First-principles data

Crystal & Space group & System & Functional & Remark & Result \\
\hline
a-HfO2 with an OH site density of 6.7 sites/nm² & - & reaction C5H9O2* + H* → tBuCOOH at a full inhibitor layer of pivalic acid (bound by tBuCOOH + OH* → C5H9O2* + H2O; 3.3 per nm²), 1.19 nm² periodic slab model & transition-state theory on optB88-vdW//r2SCAN+rVV10 & r2SCAN+rVV10 missed its lab check on layers' densities and losses; from a constrained structure, not a true saddle; one patch of a glass that a learned potential made; with estimated vibrations & log10 of the net turnover frequency in s⁻¹ at 150 °C, neglecting competing reactions -9.5; log10 of the net turnover frequency in s⁻¹ at 250 °C, neglecting competing reactions -4.1; log10 of the net turnover frequency in s⁻¹ at 350 °C, neglecting competing reactions -0.5; log10 of the net turnover frequency in s⁻¹ at 450 °C, neglecting competing reactions 2.1 \\
bare tungsten(110) & - & reaction Zr(NMe2)4 → C8H23N4Zr* + H* (by C-H scission; Zr(NMe2)4 = tetrakis(dimethylamido)zirconium), 1.13 nm² periodic slab model & r2SCAN+rVV10 & not checked against measurements & ΔE_rxn (separated reactants → adsorbed products, surface annealed) -5.18 eV \\
intermetallic HfMo2 & #194 & r2SCAN-relaxed structure & PBEsol & - & areal ballistic conductance for transport normal to the (0001) plane 0.423 ×10¹⁵ S/m²; areal ballistic conductance for transport normal to the (10-10) plane 0.513 ×10¹⁵ S/m²; areal ballistic conductance for transport normal to the (11-20) plane 0.519 ×10¹⁵ S/m²; areal ballistic conductance for transport normal to the (10-11) plane 0.521 ×10¹⁵ S/m² \\
CH4 adsorbed on Si(100)-(2×1) with one OH and one H per dimer, all OH on the same side of the row & - & non-dissociative adsorption, θ = 0.85 nm⁻² & r2SCAN+rVV10 & - & q_ads (Bader, net) 0.00 e; vacuum level shift upon adsorption -0.01 eV \\
sapphire (alumina) & - & carbon at the aluminum position paired with an oxygen-site vacancy (C_Al–V_O), charge 0, spin 1/2, about C1 symmetry, nucleus: Al with 6 O at 1.82 to 2.01 Å, 2.9 Å from the atom with the most spin & HSE06 & this charge is never the stable one; the isotropic part lacks core polarization & smallest-magnitude principal component of A(²⁷Al) 13.1 MHz; ²⁷Al principal hyperfine constant A_ii (middle in magnitude) 13.5 MHz; largest-magnitude principal value of the ²⁷Al hyperfine tensor 18.3 MHz \\
Ga-P bond breaking by OH⁻(aq) in GaP modeled as a Ga(OH)2(H2O)-PH2 cluster & - & 2 further explicit waters, etchant at 1 mol/L, an alternative to the lowest path found, hydrolysis & r2SCAN-D4/SMD//B3LYP-D4 & this method missed its lab check; the metal has fewer neighbors than in many solids, so may react far more easily than its film; the metal may hold too few waters; ωB97M-V's barriers on metals are below measured ones & maximum Gibbs energy rise from the reactants or any minimum to a later transition state at 25 °C 94.7 kJ mol⁻¹ \\
adsorbed MoH2 on Mo(111) & - & - & RPBE//rev-vdW-DF2 & the same calculation in rev-vdW-DF2 missed its lab check & ΔE_form with Mo(s) and H2(g) as reference states -0.96 eV \\
intermetallic ScPdZn & #63 & r2SCAN cell and atomic positions, with b > c > a & r2SCAN+SOC + Boltzmann transport with a constant mean free path & the same calculation in r2SCAN missed its lab check; the mean Hall coefficient's sign depends on the scattering that is assumed & ordinary low-field Hall coefficient R_H for B ∥ a at 295 K (negative for electrons) 0.118 ×10⁻¹⁰ m³/C; ordinary R_H (B ∥ b, B → 0, 295 K) 0.156 ×10⁻¹⁰ m³/C; low-field ordinary Hall coeff. (295 K, B ∥ c, n-type negative) -0.049 ×10⁻¹⁰ m³/C; orientationally averaged weak-field ordinary Hall coefficient at 295 K 0.075 ×10⁻¹⁰ m³/C \\
Sb-doped 3C-SiC (F-43m) with 3.12% of the C sites substituted (1.5×10²¹ cm⁻³) & - & without spin-orbit coupling, periodic arrangement of neutral dopant atoms, undoped bulk r2SCAN cell dimensions & HSE06 on r2SCAN geometries & not checked against measurements & Fermi level referenced to the CBM in the charged, jellium-compensated undoped cell with as many conduction electrons 0.668 eV \\
PF3 adsorbed on Co(0001) & - & - & detailed balance with unit sticking on RPBE//rev-vdW-DF2 & the same calculation in rev-vdW-DF2 missed its lab check on binding energies & log10(k_d/s⁻¹) for desorption at 200 °C 8.3; log10(k_d/s⁻¹) for desorption at 300 °C 9.7; log10(k_d/s⁻¹) for desorption at 400 °C 10.6 \\
reaction 1/2 [CoCl2]2(g) + 5/2 SiH3N(CH3)2(g) → CoSi2(s) + 1/2 SiCl4(g) + 5/2 HN(CH3)2(g) + 5/2 H2(g) & - & - & optB88-vdW//rev-vdW-DF2 & this method missed its lab check, putting depositions too far uphill & electronic reaction energy ΔE_r -2.88 eV; free energy change of the reaction at 200 °C, 1 bar of each gas -3.83 eV; free energy change of the reaction at 300 °C, 1 bar of each gas -4.04 eV; free energy change of the reaction at 400 °C, 1 bar of each gas -4.26 eV \\
gadolinium-doped wurtzite GaN (33.3% of cation sites) & - & zero stress, one Ga32Gd16N48 special quasirandom structure (SQS), single-domain & HSE06 & the same calculation in r2SCAN+rVV10 missed its lab check & piezoelectric strain constant d33 13.1 pm/V; piezoelectric strain constant d31 -6.0 pm/V; piezoelectric strain constant d15 -5.6 pm/V; thin-film piezoelectric coefficient d33,f along c, substrate-clamped 6.99 pm/V \\
SiOCH model surface of methylated a-SiO2 (2.8 Si-CH3/nm², 1.4 OH/nm²) & - & reaction [C4H11NSi]H* + RuO4 → [C4H11NSi]ORuO2(OH)* at a full inhibitor layer of bis(dimethylamino)dimethylsilane (bound by SiMe2(NMe2)2 + H* → SiC4H12N* + C2H7N; 0.7 per nm²), in-plane cell area 1.45 nm², pressure of the gas 10 Pa & transition-state theory on HSE06-D3(BJ)//r2SCAN+rVV10 & not checked against measurements; its electronic state is in doubt; one patch of a glass that a learned potential made; the slab may have a lower form; with estimated vibrations & E_a(from adsorbed state, 250 °C) in the Arrhenius rate law 0.10 eV; log10 of the first-order rate constant for reaction of the adsorbed species, in s⁻¹, at 250 °C 11.5; log10 of the rate constant of the reverse reaction in s⁻¹ at 250 °C -4.1; log10 of the forward turnover frequency in s⁻¹ at 250 °C, neglecting the reverse reaction 3.8 \\
β-Si3N4 (0001) slab with 6.0 surface NH2 and 6.0 surface NH per square nanometer & - & etch step (*N)2SiF2 + CH2F2(g) → (*N)SiF3 + *N(CH2F) (CH2F2 breaking the Si-N back bond; once the site has reacted with 1 HF; the site also has a dative bond to *NH2), in-plane supercell area: 1.50 nm2 & transition-state theory on rev-vdW-DF2//r2SCAN+rVV10 & r2SCAN+rVV10 missed its lab check on barriers & log10 r (r in s⁻¹ per free site) from the gas phase at 1 Torr, 25 °C -39.0; log10 r (r in s⁻¹ per free site) from the gas phase at 1 Torr, 250 °C -21.9; log10 r (r in s⁻¹ per free site) from the gas phase at 1 Torr, 600 °C -12.6; log10 of the rate coefficient in s⁻¹ for crossing the activation barrier from the adsorbed state, 25 °C -33.6; log10 of the rate coefficient in s⁻¹ for crossing the activation barrier from the adsorbed state, 250 °C -14.5; log10 of the rate coefficient in s⁻¹ for crossing the activation barrier from the adsorbed state, 600 °C -4.3 \\
bare, unpassivated (110) NiAl & - & Si atom (in H7NSi3; bonded to 3 H and N) of reacted trisilylamine (split into H7NSi3 (on Al and Ni) and 2 × H (on Ni)), adsorbate coverage of 1.08 per nm² & RPBE ΔSCF on r2SCAN+rVV10 geometries & its lab check passed, but had no case like this; other products may be lower & binding energy E_b of the silicon 2p3/2 level with respect to the Fermi energy after calibration to one experimental line 101.00 eV \\
gaseous MoF3Cl3 & - & name: trichlorotrifluoromolybdenum & ωB97M-V//ωB97X-D3(BJ) & not checked against measurements & VIE 11.74 eV; adiabatic ionisation energy 10.64 eV; EA (vertical) 4.69 eV; EA (adiabatic) 5.03 eV; vertical electron detachment energy of the anion 5.25 eV \\
Rh (rhodium) & #225 & freestanding [110]-oriented nanowire, 0.63 nm in diameter,, 6-atom repeat unit, axial transport at 300 K & r2SCAN & not checked against measurements; magnetic here, unlike the bulk, perhaps spuriously; functionals differ widely on its moments; a lower magnetic state may have been missed & ballistic conductance for a Fermi level shift of -0.2 eV 7.04 G₀; ballistic conductance for a Fermi level shift of -0.1 eV 5.96 G₀; ballistic conductance for a Fermi level shift of +0.1 eV 5.44 G₀; ballistic conductance for a Fermi level shift of +0.2 eV 5.12 G₀ \\
GaN, layered hexagonal, buckling suppressed by constraint, B dopant on 8.33% of cation sites & - & -3% biaxial strain relative to the wurtzite phase's (0001) plane, one Ga44B4N48 SQS cell & r2SCAN+rVV10 & - & cell volume normalized per cation site 23.78 Å3; c/a ratio 1.972; average in-plane stress (positive = tensile, negative = compressive) -15.1 GPa \\
dissociation of adsorbed C2H2 into 2 adsorbed CH on the Si-terminated Mo5Si3(110) surface & - & - & RPBE//rev-vdW-DF2 & - & E_TS − E_IS, with the adsorbed reactant as initial state 1.62 eV; transition-state level on the energy profile, with the gas-phase reactant as zero -0.45 eV \\
Al (aluminum) & #225 & randomly distributed O interstitials, 12.0 defects per 100 lattice sites & PBEsol & - & calculated density 2.80 g/cm^3; volume change relative to the perfect crystal with the same number of lattice sites (uncertainty at least 0.5 percentage points) 5.6 % \\
perovskite-phase SrTiO3 with La occupying 1 of the Sr sites and Al occupying 1 of the Ti sites in 4 formula units & - & lowest arrangement found, (110) film at -2% biaxial strain, space group Pm, pseudocubic axes a ≤ b & PBEsol & not checked against measurements; for one orientation of the dopants; its symmetry isn't settled & lattice parameter a 3.853 angstrom; b-axis lattice constant 3.853 angstrom; c-axis lattice constant 3.783 angstrom; V per formula unit 56.11 Å3; mean bridging-anion bond angle between neighbouring octahedra 167.8 °; maximum deviation of the cell angles from 90° 2.1 ° \\
one Li atom on free-standing graphene with a single C vacancy under 2% biaxial tensile strain & - & - & RPBE on r2SCAN+rVV10 geometries & not checked against measurements & permeation barrier across the sheet, referenced to the landing site 2.44 eV \\
4H-silicon carbide & - & tantalum at an interstitial site (Ta_i) & r2SCAN & - & tantalum Bader net charge at a total defect charge of +5 1.90 e; tantalum Bader net charge at a total defect charge of +4 1.65 e; tantalum Bader net charge at a total defect charge of +2 1.07 e; tantalum Bader net charge at a total defect charge of 0 0.50 e; tantalum Bader net charge at a total defect charge of -1 0.36 e \\
InGaZnO4 (amorphous, low density, 4.75 g/cm³) & - & In atom (bonded to 5 O; 2.66 Å from the defect) at interstitial H (charge +1; as a hydroxyl; nearest metals In at 2.5 Å, In at 2.5 Å, Zn at 2.6 Å, In at 2.7 Å and In at 2.7 Å) & r2SCAN & not checked against measurements; a learned potential made the glass; without the cell's charged background, about 0.2 eV higher per unit of positive charge; with the core hole its sign may differ & ΔE_B(In 1s, initial state) with respect to the pristine-film In average 0.41 eV; change in the atom's initial-state In 1s binding energy on introducing the defect 0.55 eV \\